First-principles data

At the r²SCAN with HSE06 band edges level, crystalline CrOs on top of amorphous HfO2, with 2 interfacial O atoms per nm² (remark: a learned potential made the glass; doubtful) shows a φBp of 3.496 eV. At the r²SCAN with HSE06 band edges level, Lu3Si5 on GaN(0001) (remark: this method failed its lab check) shows a φBn of 0.32 eV and a φBp of 2.83 eV. According to r²SCAN+rVV10, tetragonal Nb3Si(110) with a hexagonal V2AlC(0001) overlayer has a work per unit area to separate the interface into two free surfaces of 5.06 J/m^2, a minimum interfacial distance of 2.57 Å and a work function difference (V2AlC minus Nb3Si) of 0.37 eV. At the r²SCAN with hybrid band edges level, amorphous Sr0.8Ta0.2O1.11N0.12 on top of Si (remark: a learned potential made the glass; this method failed its lab check) shows a CBO (Sr0.8Ta0.2O1.11N0.12 relative to Si) of 1.188 eV and a VBO (Si relative to Sr0.8Ta0.2O1.11N0.12) of 2.258 eV. Measurements on TaSi2 on GaAs find a Schottky barrier for electrons of 0.78 eV (n-type, sputtered TaSi2 contact, anneal state unclear). According to r²SCAN with HSE06 band edges, the TaSi2/GaAs(110) contact (remark: this method failed a lab check: a barrier's change between two contacts on one III–V crystal; this method failed a lab check: a barrier's change between two nitrides or other such compounds on Si or Ge) has a φBn of 0.73 eV and a φBp of 0.50 eV. According to r²SCAN+rVV10, RuAl(110) in contact with YAlO3(100) (orthorhombic perovskite structure) has an interfacial distance of 1.70 Å. At the r²SCAN+rVV10 level, cubic LaAlO3(100) with a tetragonal CuMnAs(001) overlayer (remark: this method failed a lab check: work of separation) shows a work per unit area to separate the interface into two free surfaces of 2.01 J/m^2. At the HSE06 + spin-orbit coupling level, GaSb/HgxCd1−xSe (x = 0.0625), strained to GaSb (110) shows a VBO (GaSb relative to Hg0.0625Cd0.9375Se) of 1.381 eV, a calculated band gap Eg of GaSb of 0.593 eV and a calculated band gap Eg of Hg0.0625Cd0.9375Se of 1.262 eV.